Calculated properties

According to r2SCAN+rVV10, the reaction F* + Hf(MeCp)2Me(OMe) → Me* + Hf(MeCp)2F(OMe) (Hf(MeCp)2Me(OMe) = methoxo(methyl)bis(methylcyclopentadienyl)hafnium) on non-crystalline SiO$_2$ with an areal fluorine density of 4.1 atoms nm⁻² (supercell area of 1.45 nm²) (remark: one patch of a glass that a learned potential made; the slab has a lower form) has a Hf–F separation at the saddle point for the bond that forms of 3.08 Å, a C–Si separation at the saddle point for the bond that forms of 2.25 Å, a d$_{TS}$(F–Si) of the bond cleaved in the reaction of 1.62 Å and a lower bound on ν$_{imag}$ of the transition state of 126 1/cm.